Calculated properties

- t-ZrO2 (001) slab in vacuum (P42/nmc, 6 cation layers), orientation given for a 3.6 × 3.6 × 5.2 Å bulk cell, excess oxygen bound as peroxide, 2 O per 26 Å² cell on each surface: LDA on r²SCAN+rVV10 geometries (remark: not checked against measurements) surface energy σ (mean of both faces, relative to the crystal and free O2 at 0 K) 1.45 J/m², relative energy ΔE taking the bulk m-phase (P21/c) and isolated O2 at 0 K as zero 445.3 meV per cation, energy of the parent bulk crystal relative to the bulk monoclinic (P21/c) phase 54.7 meV per cation, adsorption energy per O atom as peroxide, relative to the bare film and O2 (negative if favorable) -0.171 eV, absolute value of the vacuum-level discontinuity across the film 0.00 eV
- a free-standing (-101) film of 8 cation layers cut from monoclinic (P21/c) Hf0.5Zr0.5O2, Hf and Zr in alternate planes, at -3% biaxial strain, bare: r²SCAN on r²SCAN+rVV10 geometries (remark: not checked against measurements) surface energy σ (mean of both faces, relative to the equally strained crystal) 1.46 J/m², E_rel (ref. bulk m-phase, P21/c, at zero strain) 447.1 meV per cation, ΔE_bulk of the parent crystal at the same strain vs. the strain-free m-phase (P21/c) 71.8 meV per cation, absolute value of the vacuum-level discontinuity across the film 0.00 eV